Calculated properties

Formula, Space group, System, Method, "⟨d(P–As)⟩ (defect P, 4 neighbors, 64-site cell, 1 k-point) [Å]"
zinc-blende GaAs, F-43m, "P on Ga's site, charge +2, Td symmetry", RPBE at r2SCAN's lattice, 2.388